| Formula | System | Theory | Remark | Quadrupole coupling C_Q of ¹⁷O [MHz] |
|---|---|---|---|---|
| amorphous indium gallium zinc oxide with an atomic ratio of In:Ga:Zn = 1:1:4 | O atom (bonded to 1 Ga and 3 Zn; 3.43 Å from the defect) at an O vacancy (charge 0; the missing O was bonded to 1 In, 1 Ga and 2 Zn; nearest metals Ga at 1.6 Å, Zn at 1.7 Å, In at 2.4 Å, Zn at 2.6 Å and Zn at 3.3 Å) | HSE06 on r2SCAN geometries | such values missed their lab check; a learned potential made the glass | 2.58 |